formula	method	remark	result
Ti(cyclo[CCHCHCHCH])Cp adsorbed on Al-terminated Al3Ti(110)	rev-vdW-DF2	-	net charge of the adsorbed species by Bader analysis -0.65 e; adsorption-induced work function shift Δφ for a surface area of 1.87 nm² per adsorbate -0.22 eV; highest harmonic wavenumber of the adsorbate 3159 cm^-1
Mo(cyclo[CCHCHCHCH])(CH2CHCH2)(CO)2 adsorbed on Mo(111)	rev-vdW-DF2	some starts fell apart, so it may be short-lived	net charge of the adsorbed species by Bader analysis -3.00 e; adsorption-induced work function shift Δφ for a surface area of 1.55 nm² per adsorbate -0.28 eV; highest harmonic wavenumber of the adsorbate 3136 cm^-1